First-principles data

## monoclinic GeSi3O8 (space group C2/m), +0.5% biaxial strain in the (001) plane
GGA-PBEsol results
cell parameter a: 8.535 Å
unit cell dimension b: 5.495 Å
lattice parameter c: 4.238 Å
volumetric mass density: 4.760 g cm⁻³
nearest-neighbor distance averaged over all atoms: 1.783 Å
shortest bond length from O to its first coordination sphere: 1.767 Å

## orthorhombic Ga2AlAs3 (space group Imm2), +1.6% biaxial strain in the (001) plane
HSEsol results
calculated smallest valence-to-conduction band gap at the same k-point: 1.414 eV

## tetragonal Ag4OI2 (space group I4/mmm)
SevenNet-l3i5 (machine-learned potential) results
formation energy from the elements: -0.14 eV/atom

## rhombohedral Ge9Si (space group R3m), -0.5% biaxial strain in the (0001) plane
GGA-PBEsol results
cell parameter a: 3.972 Å
lattice parameter c: 48.92 Å
volumetric mass density: 5.081 g cm⁻³
nearest-neighbor distance averaged over all atoms: 2.429 Å
shortest bond length from Ge to its first coordination sphere: 2.398 Å
largest Ge–ligand distance in the first coordination shell: 2.459 Å